DFT results

SiSe2 (Ibam), (100) plane strained biaxially by -0.75% / LDA / E_strain 0.607 meV/atom / mean in-plane normal stress in the tension-positive convention -0.498 GPa
SnSb2S2Te2, 2D sheet, +2% in-plane biaxial strain / revPBE / E_strain 4.539 meV/atom / average in-plane stress (tensile positive) 1.742 N/m
Ga7AlAs8 (Cm), (100) plane strained biaxially by +2% / GFN1-xTB (tight binding) / E_strain 6.495 meV/atom / mean in-plane normal stress in the tension-positive convention 2.173 GPa
NaSb3O9 (P6/mmm), (0001) plane strained biaxially by +1% / PET-OMat-S (machine-learned potential) / E_strain 3.073 meV/atom / mean in-plane normal stress in the tension-positive convention 3.273 GPa
TiSi2O6 (C222), (001) plane strained biaxially by -1% / PBEsol / E_strain 0.992 meV/atom / mean in-plane normal stress in the tension-positive convention -1.004 GPa
GdCo3B2 (P6/mmm), -1.5% [0001] uniaxial strain / PBEsol (remark: doubtful) / E_strain 1.657 meV/atom
In6AlAs7 (Cm), +1.6% [100] uniaxial strain / PBEsol / E_strain 1.199 meV/atom / uniaxial normal stress (compression negative) 0.888 GPa
HfZr2SiO8 (C2/m), -3% [100] uniaxial strain / PET-OMat-S+D3(BJ) (machine-learned potential) / E_strain 4.490 meV/atom / uniaxial normal stress (compression negative) -4.072 GPa
Pb3SnSe4 (P4/mmm), +2.4% axial strain along [110] at fixed cross-section / HSE06 (remark: doubtful: it includes the strain energy of another functional's geometry) / E_strain 10.17 meV/atom
cubic CsPbF3, +1% axial strain along [001] at fixed cross-section / PBEsol / E_strain 0.377 meV/atom / uniaxial normal stress (compression negative) 0.886 GPa
Hg4GeS6 (Cc), (001) plane strained biaxially by -0.75% / PBE / E_strain 0.657 meV/atom / mean in-plane normal stress in the tension-positive convention -0.469 GPa
TiVSnS6, 2D sheet, -2% in-plane biaxial strain / PET-OMat-S (machine-learned potential) / E_strain 7.364 meV/atom / average in-plane stress (tensile positive) -1.757 N/m
Ga5PAs4 (R3m), +2% biaxial strain in (0001), no Poisson relaxation / CHGNet 0.3.0 (machine-learned potential) / E_strain 5.111 meV/atom / mean in-plane normal stress in the tension-positive convention 1.593 GPa
WVS2Te2 (P3m1), +4.5% biaxial strain in (0001), no Poisson relaxation / PBE (remark: doubtful: it includes the strain energy of another functional's geometry) / E_strain -4.366 meV/atom
NbSn2S3Se3 (P3m1), -4.5% biaxial strain in the (0001) plane / r2SCAN+rVV10 (remark: doubtful: it includes the strain energy of another functional's geometry) / E_strain 66.29 meV/atom
In6P3As2Sb (P-4m2), -1.2% [110] uniaxial strain / PBEsol / E_strain 0.571 meV/atom / uniaxial normal stress (compression negative) -0.555 GPa
WMoS2Se2 (P3m1), +1.5% biaxial strain in (0001), no Poisson relaxation / optB86b-vdW (remark: doubtful: it includes the strain energy of another functional's geometry) / E_strain -0.725 meV/atom
Au, (001) plane strained biaxially by -2.25% / r2SCAN (remark: doubtful) / E_strain 4.244 meV/atom
MnSn2 (I4/mcm), -0.5% [100] uniaxial strain / PET-OMat-S (machine-learned potential) / E_strain 0.203 meV/atom / uniaxial normal stress (compression negative) -0.712 GPa
InGaZnO4 (R3m), +1.12% shear deformation between [0001] and [1-100] / PET-OMat-S (machine-learned potential) / E_strain 0.293 meV/atom / shear stress τ 0.677 GPa
Nb4AsP3 (Pmm2), -1.5% uniaxial strain along [010] / PBEsol / E_strain 2.817 meV/atom / uniaxial normal stress (compression negative) -3.611 GPa
MgCu2 (I4/mmm), +3% [100] uniaxial strain / PET-MAD-S 1.6 (machine-learned potential) / E_strain 0.595 meV/atom / uniaxial normal stress (compression negative) 0.500 GPa
In3P2As (I-4m2), (100) plane strained biaxially by +0.8% / GFN1-xTB (tight binding) / E_strain 1.036 meV/atom / mean in-plane normal stress in the tension-positive convention 0.784 GPa
IrCoAl2 (P4/mmm), -2% [110] uniaxial strain / MACE-MPA-0 (machine-learned potential) / E_strain 4.956 meV/atom / uniaxial normal stress (compression negative) -6.250 GPa
Ga4AsSb3 (R3m), +1.5% biaxial strain in the (0001) plane / PBEsol / E_strain 4.172 meV/atom / mean in-plane normal stress in the tension-positive convention 1.694 GPa
Ge2ZrTiO6 (R3m), +1.2% [0001] uniaxial strain / PBE / E_strain 0.497 meV/atom / uniaxial normal stress (compression negative) 1.201 GPa
TiW2MoS8 (P3m1), -1.5% [11-20] uniaxial strain / PBE+D3(BJ) / E_strain 2.679 meV/atom / uniaxial normal stress (compression negative) -3.205 GPa
Sb2S3, sheet, -2% biaxial strain in its plane / PET-OMAD-S+D3(BJ) (machine-learned potential) / E_strain 5.021 meV/atom / average in-plane stress (tensile positive) -1.666 N/m
AgAsO2 (C2), +1.5% axial strain along [001] at fixed cross-section / PET-OMat-S (machine-learned potential) / E_strain 0.812 meV/atom / uniaxial normal stress (compression negative) 0.947 GPa
La3ScO6 (R-3), (11-20) plane strained biaxially by -1.5% / PET-OMAD-S (machine-learned potential) / E_strain 3.143 meV/atom / mean in-plane normal stress in the tension-positive convention -2.142 GPa
Zn2SSe (R3m), +1.6% [0001] uniaxial strain / PBEsol / E_strain 1.660 meV/atom / uniaxial normal stress (compression negative) 1.730 GPa
BaSrTi2O6 (P4/mmm), +3% shear deformation between [110] and [001] / rigid-ion Morse (force field) / E_strain 4.424 meV/atom / shear stress τ 3.796 GPa